Simulation summary

Y4PoTe3 in Pm-3m / HSE06 hybrid DFT (remark: doubtful: the cell and its end members may not have kept one structure) / energy of mixing from YPo and YTe in the Fm-3m structure 7.915 meV/atom